HSE06 run on SrMn₂F₆ (101̄1) surface in P3̄1m, No. 162, 7.0 Å film finished: surface energy γ = 0.41 J/m2
PBEsol run on TiPt₈ (100) surface in I4/mmm, No. 139, 12.4 Å film finished: surface energy γ = 2.52 J/m2
HSE12s run on anatase (titanium dioxide), (101) surface plane, 3.5 Å film finished: CBM depth below vacuum = 4.02 eV; vs experimental value: TiO2 (anatase, I41/amd): electron affinity 4.2 eV
LDA run on Ta₃TiC₂Sn₂ in P3m1, No. 156, neutral C vacancy (next to 6 Ta), 32-atom cell, from the pure elements (remark: doubtful: it includes the strain energy of another functional's geometry) finished: defect formation energy = 2.27 eV
HSE06 run on Li4Ba2As3P in Amm2 finished: average volume per atom = 21.3 Å³ per atom
r2SCAN run on GaAlGe (110) surface in F4̄3m, No. 216, 6.6 Å film finished: mean NN distance = 2.658 Å, separation of the film's two opposite outermost atomic planes = 4.848 Å, separation of the closest pair of atoms = 2.603 Å
HSEsol+SOC run on Y2ZrP3 in I4/mmm, (100) surface, 9.7 Å film finished: electron work function = 3.65 eV
PBEsol run on Sc2Al3N5 in Imm2, S substituting for N (next to 4 Al), 1 in 25 finished: calculated largest Eg near the Fermi energy = 2.600 eV, calculated energy gap between occupied and unoccupied states = 0.000 eV
PBEsol run on ordered AgAl₀.₂₅In₀.₂₅Ga₀.₅S₂ in C2/m, No. 12 finished: average volume per atom = 20.7 Å³ per atom
SOGGA run on Hf₂ZrS₄Te₂ in P3m1, No. 156, neutral Hf antisite on the Zr site, 36-atom cell, from the pure elements (remark: doubtful: it includes the strain energy of another functional's geometry) finished: defect formation energy = 0.09 eV
r2SCAN+D3(BJ)-ATM run on Ga₃N₂P in P3m1, No. 156 finished: average volume per atom = 13.9 Å³ per atom
sX-LDA run on alpha-lithium magnesium nitride (110) surface in F4̄3m, No. 216, 7.0 Å film (remark: doubtful: it includes the strain energy of another functional's geometry) finished: surface energy γ = 1.64 J/m2
LDA run on Ti₄Co₃Pd in R3̄m, No. 166, neutral Co antisite on the Pd site, 32-atom cell, from the pure elements (remark: doubtful: it includes the strain energy of another functional's geometry) finished: defect formation energy = 0.43 eV
r2SCAN+SOC run on Y8CN3 in R-3m, Ta substituting for Y (next to 3 N), 1 in 32 finished: substitution energy E_sub = 1.75 eV
r2SCAN+D4 run on NaBeP (100) surface in P4/nmm, No. 129, 13.1 Å film (remark: doubtful: it includes the strain energy of another functional's geometry) finished: surface energy γ = 0.69 J/m2
PBEsol+SOC run on GaSi₃C₃N in Pm, No. 6, neutral Ga vacancy, 32-atom cell (remark: doubtful: the moment doesn't fit the electron count, so bands are partly filled on this k-mesh) finished: net spin magnetic moment per cell = 2.53 μ_B, largest atomic spin magnetic moment = 0.344 μ_B, maximum absolute local orbital moment = 0.000 μ_B